PBEsol predicts that CsCrS2 (R-3m) has a hole mass (harmonic mean over directions) of 1.294 m_e.
LDA predicts that B3N2P (Imm2) (remark: doubtful) has a hole mass (harmonic mean over directions) of 0.324 m_e.